formula	space group	system	theory	remark	result
O vacancy near the a-Al2O3/monolayer-MoS2 interface	-	6.2 Å into the amorphous Al2O3 from interface 1, at a site bonded to 3 Al	TASK	one site in one model; one charge is only metastable; the same calculation in HSE06 missed its lab check	thermodynamic charge transition level ε(+1/0) relative to the valence band maximum of monolayer MoS2 2.46 eV
O vacancy plus F close to the interface between orthorhombic-phase HfO2(100) and amorphous SiO2	-	0.7 Å into the orthorhombic HfO2 from interface 1	HSE06 hybrid DFT	one site in one model; a lower state of another sort isn't counted; not checked against measurements	binding energy (positive if bound) relative to a free F atom (Fermi level at the VBM of orthorhombic HfO2) 2.49 eV; binding energy (positive if bound) relative to a free F atom (Fermi level at mid-gap of orthorhombic HfO2) 5.51 eV
tellurium-doped Si3Ge (P-4m2) containing 2.5×10²⁰ cm⁻³ of substitutional Te_Si (0.694% of that sublattice)	-	ordered alloy, periodic array of neutral dopants, site beside 2 Si and 2 Ge, at the undoped r2SCAN lattice, a competing form, moved to the site beside 4 Si, site symmetry -42m	r2SCAN meta-GGA	not checked against measurements	ΔE vs. the preferred mm2-site-symmetry configuration 0.22 eV; average bond length around Te 2.655 Å; displacement of the Te atom from its ideal lattice site 0.00 Å
theta-aluminum(III) oxide	-	Ga-vacancy pair (Ga_Al–V_Al), charge -2, spin 1/2, on the Al site with 4 O at a mean 1.77 Å and the Al site with 4 O at a mean 1.77 Å, about C1 symmetry, nucleus: Ga with 4 O at 1.82 to 1.88 Å, part of the defect, 6.04 Å from the atom with the most spin	PBEsol on HSE06 geometries	-	⁶⁹Ga quadrupolar coupling constant CQ 19.6 MHz; net unpaired spin inside the atomic Voronoi polyhedron 0.000 electrons
Zn4SeS3	P-43m	Mg on Zn's site, an ordered alloy	DD-RSH-CAM	-	only stable charge state 0.00 e
amorphous Ga-Zn oxide (Ga:Zn = 5:1)	-	O atom (bonded to 2 Ga and 1 Zn; 3.27 Å from the defect) at interstitial H (charge +1; as a hydroxyl; nearest metals Ga at 2.4 Å, Ga at 2.5 Å, Ga at 2.5 Å, Zn at 3.0 Å and Ga at 3.1 Å)	r2SCAN meta-GGA	not checked against measurements; a learned potential made the glass; without the cell's charged background, about 0.2 eV higher per unit of positive charge; with the core hole its sign may differ	initial-state O 1s binding energy relative to the average for oxygen in the defect-free film -0.38 eV; initial-state chemical shift of the O 1s XPS binding energy from the same atom's defect-free value 0.24 eV
the gas-phase ligand exchange SiH2ClCH3 + BH3 → SiH3Cl + BH2CH3	-	-	PW6B95-D3(BJ)//ωB97X-D3(BJ)	not checked against measurements	heat of reaction ΔH at 298 K -5.9 kJ/mol
individual Pd adatom at the Ag(111) B-step with triangular microfacets	-	-	r²SCAN+rVV10	this method missed its lab check on barriers	energy barrier for adatom hops across the upper terrace 0.042 eV; ledge diffusion barrier, hopping at the foot of the step 0.419 eV; barrier for adatom descent by rolling over the step edge, from the upper-edge site 0.712 eV; Schwoebel barrier for hopping over the step edge (descent saddle less terrace saddle) 0.660 eV; push-out barrier for step descent, from the upper edge 0.040 eV; saddle-point energy for step descent by exchange relative to the terrace-diffusion saddle point -0.011 eV
hydroxylated m-HfO2(-111) surface (OH coverage: 2.3 nm⁻² terminal, 2.3 nm⁻² bridging)	-	band of the antisymmetric Hf-O stretch of O bonded to C and two Hf (mixed with the symmetric Hf-O stretch of OH bonded to two Hf; one mode per cell) at the reacting site after the step O-H* + Hf(OMe)4 → O-Hf(OMe)3* + MeOH, 1.3 nm² cell	rev-vdW-DF2	the product may have lower forms	average length of the stretching bonds 2.073 Å
interphase-boundary diffusion of Ag along coincidence-matched Cu(111)/Al-terminated α-Al2O3(0001)	-	matched at 13:4 surface cells, rotated by 13.9°, Al2O3 strained by -4.2% and -4.2%	RPBE	the same calculation in r2SCAN missed its lab check; an idealized interface; the cell's two interfaces act on each other across the thin layer	relative energy of substitutional Ag, referenced to the most stable Ag state there 0.00 eV
amorphous gallium zinc oxide with an atomic Ga:Zn ratio of 2:1	-	Ga atom (with a share of the trapped electrons; neighbours O at 1.88, 1.93 and 1.95 Å; nearest metal Zn at 2.42 Å; 2.78 Å from the defect) at interstitial H (charge -1; as a hydroxyl; nearest metals Ga at 2.4 Å, Ga at 2.6 Å, Ga at 2.8 Å, Ga at 2.9 Å and Ga at 3.1 Å)	LAK on r²SCAN geometries	such values missed their lab check; a learned potential made the glass; metals trap two of the electrons	⁷¹Ga quadrupolar coupling constant C_Q -25.4 MHz; quadrupolar asymmetry 0.19
gas-phase protonolysis TS for WH(O)F3 + H2 → WH2(O)F2 + HF	-	singlet path	ωB97X-V	-	imag. freq. (abs. value) 1005 cm^-1; d(W–H) of the additional bond between the reactants 1.99 Å; Mayer bond order (MBO) of the additional W–H bond linking the reactants 0.21; overall charge on the first reactant's atoms by Hirshfeld (stockholder) partitioning -0.09 e
amorphous indium zinc oxide with an atomic In:Zn ratio of 1:2	-	Zn atom (bonded to 4 O; 3.44 Å from the defect) at an O vacancy (charge +2; the missing O was bonded to 2 In and 1 Zn; nearest metals In at 2.1 Å, Zn at 2.2 Å, In at 2.3 Å, Zn at 2.6 Å and Zn at 3.2 Å)	r2SCAN meta-GGA	not checked against measurements; a learned potential made the glass; without the cell's charged background, about 0.2 eV higher per unit of positive charge; with the core hole its sign may differ	initial-state Zn 1s binding energy relative to the average for zinc in the defect-free film -0.24 eV; initial-state chemical shift of the Zn 1s XPS binding energy from the same atom's defect-free value -0.06 eV
V_N+OH defect near the interface of a Si3N4 layer on Si(001)	-	0.1 Å into the Si from interface 1	HISS	one site in one model; shallow levels aren't counted; the passivant doesn't stay bonded at the defect	preferred charge state for a Fermi level at the Si valence-band edge 2 e; stable charge q with the Fermi energy at the bottom of the Si conduction band 0.00 e
Si dangling bond with two Si and one O back-bonds near the SiO2/Si(001) interface (model 3)	-	0.7 Å into the Si from interface 2, total charge -1, reaction: Si-H + H in a bond of the channel → bare Si + H2	r²SCAN + transition-state theory with a kT/h prefactor	one path at one site in one model; the bonds that change differ from those named; more than one step, with one saddle converged; the same calculation in HSE06 missed its lab check	lg(kf/s⁻¹), ZPE-corrected, at 125 °C 2.0; lg(kf/s⁻¹), ZPE-corrected, at 400 °C 6.7
C	Fd-3m	Mo on C's site, charge +1, spin 1/2, about C2v symmetry, nucleus: Mo with 12 C at 1.85 to 2.57 Å, part of the defect and with the most spin	r²SCAN on HSE06 geometries	transition-metal guests' couplings missed their lab check; the orbital term is left out, and may be large	isotropic ⁹⁵Mo hyperfine coupling a 65.2 MHz; anisotropic ⁹⁵Mo hyperfine constant b (A∥ = a + 2b) 25.4 MHz
β-Si3N4(10-10) with NH2 and NH coverages of 4.5 and 4.5 nm⁻²	-	etch step (*N)Si(OH)3 + H2O(g) + H2O(g) → *NH + H2O(g) + Si(OH)4(g) (H2O breaking the last Si-N back bond, with a second H2O as the proton's relay; once the site has reacted with 2 H2O; the site also has a dative bond to *NH2), 1.32 nm² cell	r²SCAN+rVV10	-	E_HOMO (slab, before reaction, vs. vacuum) -5.02 eV; LUMO level of the slab before the etch step (E_vac = 0) -0.95 eV; E_HOMO − E_vac of the slab (after the step, any gaseous product desorbed) -4.72 eV; vacuum-aligned lowest unoccupied level of the product slab, free of gaseous products -0.70 eV
a 6-atom Zn cluster on bare InP(110)	-	unreacted with the surface	r²SCAN+rVV10	this method missed its lab check; the flat form isn't level	energy of the heaped or upright form relative to the flat-lying form 0.04 eV
amorphous In-Ga-Zn oxide (In:Ga:Zn = 2:1:3)	-	Zn atom (bonded to 4 O; 3.13 Å from the defect) at an O vacancy holding one H (charge -1; as H on metal; the missing O was bonded to 1 In and 3 Zn; nearest metals In at 1.6 Å, Zn at 2.0 Å, Zn at 2.0 Å, Zn at 2.2 Å and Zn at 3.1 Å)	r2SCAN meta-GGA	such values missed their lab check; a learned potential made the glass; it may ionize in a larger cell; metals trap two of the electrons, and in HSE06 such forms are almost never as stable as charge +1	QCC C_Q for Zn-67 17.8 MHz; quadrupolar asymmetry 0.27
non-crystalline In–Ga–Zn oxide with [In]:[Ga]:[Zn] = 1:4:1	-	Ga atom (bonded to 4 O; 3.95 Å from the defect) at interstitial H (charge -1; as H on metal; nearest metals Zn at 1.7 Å, Zn at 1.7 Å, Ga at 2.6 Å, Ga at 3.1 Å and In at 3.3 Å)	HSE06 on r²SCAN geometries	such values missed their lab check; a learned potential made the glass; usually not the lowest form at this charge	⁷¹Ga quadrupolar coupling constant C_Q -20.1 MHz
zinc-blende CdTe	F-43m	Mn on Cd's site	DD-RSH-CAM	-	nearest-neighbour Mn–Te distance, charge state 0 2.79 Å; off-centre displacement of the Mn atom at charge 0 0.04 Å
vacancy-trapped H atom on an O site in amorphous In–Ga–Sn–Zn–O, In:Ga:Sn:Zn = 2:1:1:2	-	mean over sites, Fermi level at the conduction band minimum, against ½O2 and ½H2	HSE06 (relaxed in HSE06)	a learned potential made the glass; not checked against measurements; some of its traps are shallow in r2SCAN, and may ionise in a larger cell; at some sites another trap is over 1 eV lower	formation energy at charge -1 4.52 eV
NiAl	Pm-3m	Cr migration by the vacancy mechanism, on Ni's site, paired with a vacancy of Ni	r2SCAN meta-GGA	-	transition-state chromium magnetic moment 2.95 μB; transition-state relaxation volume 8.8 Å3; shortest Cr–Al separation in the transition-state geometry 2.54 Å; shortest Cr–Ni separation in the transition-state geometry 2.80 Å
reaction Al(CH3CH(CH2)CH3)3* → Al(CH3CH(CH2)CH3)2* + CH3CH(CH2)CH3* on Al-terminated θ-CuAl2(001) precovered with 5.5 I per nm²	-	1.83 nm² cell	rev-vdW-DF2	this method missed its lab check on clean surfaces' barriers; the surface itself rearranges; the layer rearranges into a higher form than its reference, and a lower one may exist; the search may have missed a lower arrangement of the layer; only an estimate, as no saddle converged	transition-state level on the energy profile, with the gas-phase reactant as zero -0.01 eV